Calculated properties

According to r²SCAN on r²SCAN+rVV10 geometries, one Ar atom in amorphous HfAl2O5 (at one cell's bottleneck, in a ring of 4 Al, 1 Hf and 5 O atoms, centred 0.97 Å from the nearest atom of the undisturbed glass, closest contact Ar to Al 2.41 Å) (remark: not checked against measurements; a learned potential made the glass; bonds of the glass change; a lower path may be missing) has a gas permeation barrier, taken as the maximum insertion energy along the easiest path through the glass with respect to the free gas of 5.57 eV and an activation energy for diffusion, from the most stable site to the top of the easiest path through the glass of 4.10 eV.
According to r²SCAN-D4//ωB97X-D3(BJ), the gas-phase dissociative ionization e⁻ + YH(NMe2)2 → Y(NMe2)2 + H⁺ + 2 e⁻ (remark: not checked against measurements) has a thermochemical threshold at 0 K of 16.56 eV.
According to RPBE//rev-vdW-DF2, the reaction CNH2* → CNH* + H* on Si-terminated Mo5Si3(110) (remark: not checked against measurements) has a reaction energy for separately adsorbed reactants and products of 0.54 eV.
According to r²SCAN molecular dynamics, a primary Hf recoil in hafnium(IV) oxide (monoclinic (baddeleyite), β = 99° with a < b < c, 7-coordinated by O, N = 192, T = 0 K, recoil direction d = [-0.66 0.46 -1], 10° from the direction to a bonded neighbour, 0.4 Å miss distance from the O atom 2.2 Å ahead) has a max. PKA displacement (E<sub>PKA</sub> = 11.9 eV) of 1.22 angstrom, a max. PKA displacement (E<sub>PKA</sub> = 17.2 eV) of 1.51 angstrom, a max. PKA displacement (E<sub>PKA</sub> = 20.6 eV) of 1.69 angstrom, a max. PKA displacement (E<sub>PKA</sub> = 24.8 eV) of 1.89 angstrom, a max. PKA displacement (E<sub>PKA</sub> = 29.7 eV) of 2.20 angstrom and a max. PKA displacement (E<sub>PKA</sub> = 35.7 eV) of 2.58 angstrom.
According to transition-state theory on PBEsol with r²SCAN+rVV10's prefactor, a lone In adatom at a square-microfaceted A step on Au(111) (remark: the same calculation in r2SCAN+rVV10 missed its lab check on barriers) has a Γ<sub>hop</sub> per path for step descent at 25 °C of 7.4e+09 s⁻¹ and a Γ<sub>hop</sub> per path for step descent at 100 °C of 1.9e+10 s⁻¹.
According to LC-ωPBE-D3(BJ)/SMD//B3LYP-D4, the aqueous cleavage of the Ge-Ge bond of Ge(GeH3)(OH)2-GeH3 (a cluster model of germanium) by HF2⁻ (6 further explicit waters, etchant at 1 mol/L, associative path) (remark: this method missed its lab check; in ωB97M-V/SMD it lies below a neighboring minimum, so is no barrier from that side) has a G<sub>rel</sub> of the 3rd TS (H transfer, T = 25 °C, zero at separated reactants) of 119.1 kJ mol⁻¹.
At the r2SCAN level, a Zn atom (bonded to 4 O; 3.33 Å from the defect) at an O vacancy (charge +2; the missing O was bonded to 2 Ga and 1 Zn; nearest metals Ga at 1.6 Å, Ga at 2.0 Å, Zn at 2.4 Å, Ga at 3.3 Å and Zn at 3.3 Å) in amorphous indium gallium zinc oxide with an atomic ratio of In:Ga:Zn = 1:3:6 (remark: such values missed their lab check; a learned potential made the glass; includes a lasting rearrangement of the glass) shows a C_Q (e²qQ/h) of ⁶⁷Zn of 38.7 MHz and an electric field gradient asymmetry parameter of 0.83.
According to PBEsol, a cluster of 2 manganese atoms on a bare (10-10)-oriented wurtzite ZnO substrate (most stable structure located, not reacted with the substrate) (remark: the same calculation in r2SCAN+rVV10 missed its lab check; the intact adatom is only metastable) has an E<sub>b</sub>/n relative to isolated adatoms (positive = attractive) of 0.29 eV and a binding energy of one atom to the rest of the adsorbed cluster, relative to an isolated adatom (positive if bound) of 0.58 eV.
According to DD-PBE0 on HSE06 geometries, Au on Al's site in wurtzite AlN in P63mc (charge -1, spin 1/2, about C3v symmetry, nucleus: Au with 4 N at 2.15 to 2.20 Å, part of the defect and with the most spin) has a spin density integrated over the atom's Voronoi cell of 0.396 electrons.
At the r²SCAN+rVV10 level, the reaction Sr(TMEDA)* + 2 F* → Sr vacancy + SrF2(TMEDA)(g) (TMEDA = tetramethylethylenediamine) at a top Sr atom (originally bonded to 7 F) on SrF<sub>2</sub>(111) facet (simulation cell with a 1.29 nm² cross-section parallel to the surface) (remark: not checked against measurements) shows a desorption energy (E<sub>des</sub>) of the etch product of 6.24 eV.
According to r²SCAN+rVV10, the clean GaAs(110) surface after uptake of 3.0 Br atoms/nm² (simulation cell with a 1.35 nm² cross-section parallel to the surface) (remark: a rebuilt layer, which a real surface needn't reach) has a broken backbonds per supercell of 4.
According to r2SCAN, a Si atom (bonded to 1 H at 1.50 Å and 3 O at 1.60 to 1.71 Å; bonded to the added H; 2.6 Å into the amorphous SiO2 from the electrode's outer plane) at H on O's site (2.0 Å into the amorphous SiO2 from the electrode's outer plane) in a stack of amorphous SiO<sub>2</sub> film with TiN(001) top and bottom electrodes and 1.7 × 10¹⁴ cm⁻² of extra oxygen (remark: one small model of the interface) has a Bader partial charge q of silicon (ground state) of 3.22 e and an on-site electron population difference, core-hole state minus ground state, in bands within ~1 eV of E<sub>F</sub> of 0.03.
At the r²SCAN+rVV10 level, the reaction O-Ta(NMe2)4* → O-TaH(NMe2)3* + MeN=CH2 (β-hydride elimination; following O-H* + Ta(NMe2)5 → O-Ta(NMe2)4* + HNMe2; the grafted Ta is bonded to one O of the surface) on OH-terminated α-cristobalite SiO<sub>2</sub>(101) with 4.9 OH nm⁻² as single silanols (calculated in a cell of 1.63 square nanometers) (remark: the saddle may be that of another motion) shows a Δμ<sub>⊥</sub> per cell (TS minus unreacted surface, positive toward vacuum) of 0.04 e Å.
According to r2SCAN, Mg at the (10-13)[1-210] symmetric tilt grain boundary in hcp Ru (substituting for Ru, 1.5 solute atoms per nm²) has a min. Mg-Ru interatomic distance, d<sub>min</sub> of 2.76 angstrom, a QTAIM (Bader) atomic charge of the Mg solute of 1.60 e and a grain boundary expansion relative to the clean boundary, measured along the boundary normal of 0.03 angstrom.
According to r²SCAN-D4//ωB97X-D3(BJ), gaseous Mo(CO) (name: carbonylmolybdenum) (remark: a ground state's spin is unsure) has an EA_ad of 0.76 eV.
At the harmonic transition-state theory on RPBE//rev-vdW-DF2 level, the reaction Al(EtCp)Cl* → Al(EtCp)* + Cl* on Al-terminated Ni2Al3(10-11) shows a log₁₀ of the forward rate constant k<sub>f</sub> (s⁻¹) at 200 °C of 13.0, a log₁₀ of the forward rate constant k<sub>f</sub> (s⁻¹) at 300 °C of 13.1, a log₁₀ of the forward rate constant k<sub>f</sub> (s⁻¹) at 400 °C of 13.1 and a log10(k<sub>rev</sub>/s⁻¹) at 300 °C, per site at unit coverages of 5.6.
According to r²SCAN with HSE06 band edges, zinc incorporated on the hafnium sublattice in ordered Hf<sub>0.5</sub>Zr<sub>0.5</sub>O<sub>2</sub> in P-1, no. 2 (chemically ordered alloy, growth conditions giving the lowest formation energy, Δμ(Zn) = -2.18 eV, Δμ(Hf) = -9.21 eV with respect to elemental Zn and Hf) (remark: not checked against measurements) has a defect formation energy of the 0 charge state for E<sub>F</sub> at the valence band edge of 3.69 eV, a defect formation energy of the -2 charge state for E<sub>F</sub> at the valence band edge of 6.12 eV and a midgap formation energy of 0.74 eV.
According to LAK on r²SCAN geometries, an H atom (of a hydroxyl; nearest O at 1.037 and 1.49 Å; its O has Zn at 2.06 Å (which has 4 O), In at 2.08 Å (5 O), Zn at 2.14 Å (5 O)) at interstitial H (charge +1; as a hydroxyl; nearest metals In at 2.4 Å, Zn at 2.4 Å, Zn at 2.5 Å, Zn at 2.6 Å and Zn at 2.7 Å) in amorphous indium gallium zinc oxide with an atomic ratio of In:Ga:Zn = 2:1:3 (remark: such values missed their lab check, which had only other elements; a learned potential made the glass) has a ²H QCC (C_Q) of 0.116 MHz and an electric field gradient asymmetry parameter of 0.15.
According to r²SCAN+rVV10, a free-standing (001) film of 6 cation layers cut from antipolar orthorhombic (Pbca) HfO2 (indexed on a 10.0 × 5.2 × 5.0 Å cell, bare, doped with 1 La for Hf and 1 interstitial H per 52 Å² cell, dopants in the outermost cation layer) (remark: not checked against measurements) has a mean change on doping in the bond vectors of cation layer 1, counted from the face near the dopants of 0.24 angstrom, a mean change on doping in the bond vectors of cation layer 2, counted from the face near the dopants of 0.06 angstrom, a mean change on doping in the bond vectors of cation layer 3, counted from the face near the dopants of 0.02 angstrom, a mean change on doping in the bond vectors of cation layer 4, counted from the face near the dopants of 0.01 angstrom, a mean change on doping in the bond vectors of cation layer 5, counted from the face near the dopants of 0.00 angstrom and a mean change on doping in the bond vectors of cation layer 6, counted from the face near the dopants of 0.00 angstrom.
At the r2SCAN level, interstitial N in Re in P63/mmc (most stable site, N next to 6 Re) shows a N LVM energy (lowest of 3 modes, fixed host) of 70 meV, a N vibrational energy ħω (middle of three modes, frozen host lattice) of 75 meV and an energy of the highest of the three local vibrational modes of N in a frozen host lattice of 75 meV.
At the r2SCAN level, B interstitial at the 30° Shockley partial dislocation in germanium in Fd-3m, no. 227 (Burgers vector 1/6⟨112⟩, line along ⟨110⟩, glide plane (111), core structure: glide set, with its core atoms paired along the line, one defect per 16.1 Å of line) (remark: not checked against measurements) shows an ε(+1/-1) − E<sub>VBM</sub> in the bulk of 0.32 eV.
At the r²SCAN+rVV10 on rev-vdW-DF2 geometries level, an ordered monolayer of the alcohol C12H26O (R-OH → RO* + ½ H2, R = dodecyl) on pristine (100) face of TiN (molecular coverage 3.2 nm⁻², 2 per periodic cell) (remark: this kind of calculation missed its lab check; such changes were mostly too negative) shows a work function change upon coating of 0.25 eV.
According to r2SCAN, an O atom (bonded to 3 In and 1 Ga; 3.57 Å from the defect) at an O vacancy (charge +2; the missing O was bonded to 1 In, 1 Ga and 1 Zn; nearest metals Ga at 2.1 Å, Zn at 2.1 Å, In at 2.2 Å, Ga at 3.1 Å and Ga at 3.3 Å) in amorphous indium gallium zinc oxide with an atomic ratio of In:Ga:Zn = 3:2:1 (remark: such values missed their lab check; a learned potential made the glass) has an electric quadrupole coupling constant C_Q of the O-17 nucleus of 2.46 MHz and an electric field gradient asymmetry parameter of 0.39.
At the HSE06 level, B on C's site next to interstitial F in 4H-SiC in P63mc (4H polytype, charge -1, spin 1/2, on the quasi-cubic site of C, about Cs symmetry, nucleus: Si with 3 C at 1.88 to 1.90 Å and 1 B at 1.91 Å, 1.91 Å from the atom with the most spin) (remark: this charge is never the stable one) shows a spin density integrated over the atom's Voronoi cell of 0.056 electrons, a l = 0 projected spin population in the atom's PAW sphere of 0.004 electrons, a p contribution to the site's PAW-sphere spin magnetisation of 0.025 electrons and a d-projected spin magnetization within the atom's PAW sphere of 0.012 electrons.
According to HSE06, Mn on Zr's site in monoclinic ZrO2 in P21/c (net spin 4 μB at charge -1 and 5 μB at charge -2) (remark: such values missed their lab check) has a PL band width W(0 K) for electron capture by the -1 state of 0.66 eV.
At the r²SCAN on r²SCAN+rVV10 geometries level, the reaction Si-Si + HBr → Si-Br + H-Si of one molecule with one Si-Si bond in amorphous Si<sub>40</sub>O<sub>70</sub> (SiOₓ, x = 1.75) (one 2.3 Å Si–Si bond chosen for a low-energy product, attacked Si bonded to 3 O and 1 Si, leaving Si bonded to 3 O and 1 Si at 110°, 110° and 111° to the bond) (remark: barely checked against measurements; the glass is a bond-switching model; other bonds change too; probably about 0.2 eV too low, to judge by coupled cluster on molecules) shows a transition-state energy relative to the gas-phase molecule and pristine glass of 2.66 eV and an activation barrier ΔE‡ referenced to the molecule's most stable precursor state at the bond of 1.20 eV.
At the r2SCAN level, interstitial K in BN in F-43m (remark: the guest may have taken a host atom's site; this charge state isn't settled) shows a Bader charge on K for defect charge state q = -2 of 0.60 e.
According to PBEsol on HSE06 geometries, a Ge vacancy (charge 0; 6.3 Å into the Si0.75Ge0.25 from the interface; nearest its centre are Si at 2.0 Å, Si at 2.0 Å and Ge at 2.0 Å) in a stack of SiO<sub>2</sub> on Si<sub>0.75</sub>Ge<sub>0.25</sub>(001) pseudomorphic to Si (remark: atoms' shifts narrowly missed their lab check; one small model of the interface; the alloy is an ordered stand-in) has a defect-induced initial-state Si 2p binding-energy shift for one atom 2.0 Å from the defect center (lower-valued of 2 site types at that distance) of 0.29 eV, a defect-induced Si 2p XPS binding energy shift in the initial-state approximation for the one atom of the higher-valued of 2 types located 2.0 Å from the center of the defect of 0.53 eV, a Ge 2p ΔBE due to the defect (initial state, single atom, r = 2.0 Å from the defect centre) of -0.02 eV, a Si 2p ΔBE due to the defect (initial state, single atom, r = 2.1 Å from the defect centre) of 0.40 eV, a Si 2p ΔBE due to the defect (initial state, single atom, r = 3.5 Å from the defect centre) of 0.19 eV and a defect-induced initial-state Si 2p binding-energy shift for one atom 3.6 Å from the defect center (lower-valued of 2 site types at that distance) of 0.15 eV.
At the RPBE level, diffusion of the pair of substitutional Ti and a vacancy on Al sites along the Σ3 (112)[1-10] symmetric tilt grain boundary in L12 Al3Sc (remark: not checked against measurements; not relaxed in its magnetic state) shows a lowest-direction migration energy relative to bulk of 1.02 eV and a migration barrier in the easiest direction minus the bulk's, plus the segregation energy of -0.20 eV.
At the HSE06 level, O_i near the a-HfO<sub>2</sub>/a-In<sub>2</sub>O<sub>3</sub> interface (6.8 Å from interface 1 in a-In<sub>2</sub>O<sub>3</sub>, coordinated by 1 In and 2 O in the +2 charge state and by 4 In in the -2 charge state) (remark: one site in one model; one charge is only metastable; the glass itself may hold the carrier; includes a wider rearrangement of the stack; the defect moves or rebonds away from this site; its depth differs with its charge; this method missed its lab check) shows a thermodynamic transition level ε(0/-2) relative to the valence band maximum of amorphous In<sub>2</sub>O<sub>3</sub> of 2.17 eV, a (0/-2) charge transition level below the CBM of amorphous In<sub>2</sub>O<sub>3</sub> of -0.13 eV, a thermodynamic transition level ε(0/-2) relative to the valence band maximum of amorphous HfO<sub>2</sub> of 2.40 eV and a (0/-2) charge transition level below the CBM of amorphous HfO<sub>2</sub> of 3.15 eV.
According to HISS, a regular Ga-O bond near the interface of amorphous SiO2 on β-Ga2O3(-201) (0.0 Å into the β-Ga2O3 from interface 1, total charge 0, reaction: Ga-O + HF → Ga-F + H-O) (remark: one path at one site in one model; a route with other bond changes is lower; may include a change elsewhere in the stack; not checked against measurements) has a relative energy of the transition state (zero: separated neutral site and HF gas molecule) of 1.55 eV.
According to harmonic transition-state theory on rev-vdW-DF2, SiHCl<sub>3</sub>(ads) → SiHCl<sub>2</sub>(ads) + Cl(ads) on Me-amd-precovered (1.9 nm⁻²) Ni/Si-terminated NiSi(111) (1.54 nm² cell, Me-amd: N,N'-dimethylacetamidinate) (remark: this method missed its lab check on clean surfaces' barriers; the layer rearranges into a higher form than its reference, and a lower one may exist; the search may have missed a lower arrangement of the layer; the path may rise further; only an estimate, as no saddle converged) has a log₁₀ of the forward rate constant k<sub>f</sub> (s⁻¹) at 200 °C of 4.3, a log₁₀ of the forward rate constant k<sub>f</sub> (s⁻¹) at 300 °C of 5.6, a log₁₀ of the forward rate constant k<sub>f</sub> (s⁻¹) at 400 °C of 6.5, a log10(k<sub>rev</sub>/s⁻¹) at 300 °C, per site at unit coverages of -4.4 and a log10 γ (reaction probability per gas-phase collision with the surface, no blocking by the layer, 300 °C) of -5.3.